First-principles data

Calculations on CaPd4Sn2 (space group #140) with DFT-LDA (remark: doubtful: it includes the strain energy of another functional's geometry) yield a heat of formation of -0.66 eV atom⁻¹.